Computed values

PBEsol run on ordered Mg₀.₅Zn₀.₅Sc (Fm3̄m, no. 225), (1 1 0) surface, 4.8 Å slab finished: work function = 3.75 eV
AM05 run on ordered Ta₂.₅Nb₀.₅Rh (P4̄m2, no. 115), Ti substitutional on Nb (Ti_Nb), 1 of 4 replaced finished: density of states within about 0.4 eV of the Fermi level = 0.689 states/eV per atom
HSE06 run on Zn3Ga2Sn3N8 (P-4), C substituting for N (next to 1 Ga, 2 Sn and 1 Zn), 12.5% C finished: calculated widest gap near the Fermi level = 1.198 eV, calculated gap between filled and empty levels = 0.000 eV
PBEsol run on NbAl₄ (Cm, no. 8) finished: volume = 16.8 Å³/atom